Simulation summary

According to hybrid DFT (HSE06), the La–Si complex (LaZr–SiHf) in HfZrO4 in Pc, No. 7 (polar orthorhombic phase, Hf and Zr in alternate (001) planes, charge 0, spin 1/2, about C1 symmetry, nucleus: O with 1 Hf at 1.99 Å, 1 Zr at 2.05 Å and 1 O at 2.19 Å, with the most spin) (remark: a lower, rearranged state exists) has a p-orbital spin population in the atom's PAW sphere of 0.509 electrons.